Calculated properties

Crystal  Symmetry  Case  Functional  Remark  Result
(010)-oriented YScFe2CGe2 surface  Cm, No. 8  thickness t = 7.7 Å  PBEsol  -  average nearest-neighbor distance 2.091 angstrom; geometric slab thickness excluding atomic radii 6.166 angstrom; minimum interatomic distance 1.730 angstrom
IrCo5  Cm, No. 8  -  SevenNet-0 (machine-learned potential)  -  B_0 189 GPa
Sr2ZnGeN  P21/m  (010) surface, 9.4 Å film  PBEsol  -  near-Fermi-level density of states (DOS, window half-width ≈ 0.2 eV) 0.706 states/eV per atom
(11-20)-oriented CoPdNi4 surface  P3m1, No. 156  thickness t = 3.8 Å  r2SCAN  -  near-Fermi-level density of states (DOS, window half-width ≈ 0.2 eV) 0.971 states/eV per atom; spin polarization P close to the Fermi level -68.91 %; largest single-site spin moment (m_max) 2.090 μB
(100)-oriented Co2PdNi surface  I-4m2, No. 119  thickness t = 5.4 Å  HSE06  doubtful: the cells may be in different spin or electronic states, so their differences needn't come from the stated change  total magnetic moment per atom 1.37 μ_B/atom
sodium ozonide (NaO3)  Imm2, No. 44  (100)-oriented surface, thickness t = 9.3 Å  LDA  doubtful: it includes the strain energy of another functional's geometry  surface energy γ 0.33 J/m²
Ba2CN2BrI  Cm, No. 8  sulfur incorporated on the nitrogen sublattice (site 1 of 2), sublattice concentration 1/8  PBEsol  -  lattice parameter along the a axis 10.71 angstrom; b lattice parameter 4.839 angstrom; lattice constant c 7.589 angstrom; mean distance between the dopant and the closest atom 1.634 angstrom; relative change in volume per atom 0.965 %
InGa4AlSb6  P2, No. 3  neutral antisite indium on the gallium sublattice (site 2 of 2), relative to the pure elements, supercell of 24 atoms  HSE06  doubtful: it includes the strain energy of another functional's geometry  defect formation enthalpy ΔH_f 0.16 eV